Computed values

Compound & Symmetry & System & Method & Remark & Result \\
\hline
orthorhombic ordered Cd0.2Mg0.8Se0.2Te0.8 & No. 44 & - & DFT (PBEsol) & - & calculated band gap E_g 1.72 eV \\
hexagonal CuAgCs2Te2 & No. 187 & - & DFT (r2SCAN) & without LO-TO splitting & top zone-centre optical mode 159 cm⁻¹ \\
HfTiNb2Si4 & Pmmm & - & DFT (PBEsol) & - & ΔH_f -0.49 eV/atom \\
triclinic C6H10N4O & No. 2 & external pressure of 0.5 GPa & r²SCAN+rVV10 & doubtful & hole effective mass (harmonic mean over directions) 5.398 m_e \\
CrAl12 & Im-3 & - & DFT (PBEsol) & - & Voigt-Reuss-Hill Poisson ratio ν_VRH 0.239; polycrystalline P-wave velocity 7.604 km/s; transverse sound velocity v_t of the polycrystalline aggregate 4.455 km/s; Debye temperature from elastic constants 584.1 K \\
K2ScTlCl6 & R3 & R3 order with 20% unlike pairs & PET-OMat-S (machine-learned potential) & - & relative energy vs. the R3 ordering with 100% heteroatomic pairs -0.903 meV atom⁻¹ \\
ScWB2 & Amm2 & on the lattice of TiWB2 & DFT (r2SCAN) & - & mean NN distance 2.071 Å; average nearest-neighbor distance at the 7-coordinate Sc site 2.376 Å \\
cubic Mn3Si & No. 223 & in the Mo3Si lattice & r²SCAN+SOC & - & magnetic moment per atom 2.75 μB per atom \\
tetragonal BaCs2F4 & No. 139 & - & r²SCAN+D4 & - & calculated band gap E_g 5.84 eV \\
trigonal ordered PbMgS0.5Se1.5 & No. 156 & - & DFT (PBEsol) & - & volume per atom 30.3 Å^3/atom \\
hexagonal CsPbCO3H & No. 187 & external pressure of 4.5 GPa & DFT (PBEsol) & - & hole effective mass (harmonic mean over directions) 0.117 m_e \\
tetragonal ordered LaOI0.25Br0.75 & No. 107 & - & rev-vdW-DF2 & - & volume per atom 22.7 Å^3/atom \\
tetragonal Al5Mn2Mg & No. 139 & - & DFT (PBEsol) & - & mass density 3.723 g/cm^3; mean NN distance 2.601 Å; unit-cell parameter a 3.902 Å; c-axis lattice parameter 15.76 Å; average nearest-neighbor distance at the 12-coordinate Mg site 2.913 Å \\
hexagonal GaSn2Ti3Zr3 & No. 189 & - & DFT (r2SCAN) & - & volume per atom 20.1 Å^3/atom \\
orthorhombic Fe3Mn & No. 59 & - & DFT (PBEsol) & doubtful & D(E) averaged from about 0.2 eV below to about 0.2 eV above E_F 1.121 states/eV per atom; spin polarization near the Fermi level -11.71 % \\
trigonal H2Ca2O3 & No. 164 & uniaxial strain ∥ [11-20]: -0.8% & rev-vdW-DF2 & - & electron band mass 0.52 m_e \\